DFT results

At the PBEsol level, randomly placed Al atoms on Ir sites in IrAl in Pm-3m, No. 221 (c = 11.8/100 per lattice site, or 24% relative to Ir sites only) (remark: a cell changed shape, which a film might not allow) shows a density of 10.7 g/cm³ and a relative volume difference from the pristine crystal with the same number of sites (uncertain by 0.5 percentage points or more) of 4.3 %.
According to r²SCAN+rVV10, tetragonal (P42/nmc) HfO2 with La on 6.25% of the cation sites, compensating vacancies on 1.56% of the O sites and uncompensated vacancies on 3.12% of the O sites (stress-free, one quasi-random Hf30La2O61 cell) (remark: the tetragonal cell is distorted, and is tetragonal only on average) has a density of 10.230 g/cm³ and an effective phonon frequency of the polar modes of 240 cm⁻¹.
According to r²SCAN+rVV10, a-SiO_x with x = 1.5 (simulation cell: Si44O66) (sampled over 5 simulation boxes of 110 atoms) (remark: the glass is a bond-switching model) has a density of 2.21 g/cm³.
At the r²SCAN+rVV10 level, wurtzite-structure Al0.83Sc0.17N with 12.5% of its cation sites occupied by La (fully relaxed Al34Sc8La6N48 supercell, one special quasi-random structure) shows a density of 3.990 g/cm³, an effective frequency of polar phonons polarized perpendicular to c of 527 cm⁻¹ and an effective polar optical phonon frequency parallel to the c axis of 445 cm⁻¹.